- Rb3Tl2InCl6 in C2/m: HSE06 hybrid DFT calculated Eg 3.77 eV
- GaRh₃Ni in Cmcm: r2SCAN meta-GGA first-neighbor distance r(Rh–Ga) 2.57 angstrom, first-neighbor distance r(Ni–Rh) 2.58 angstrom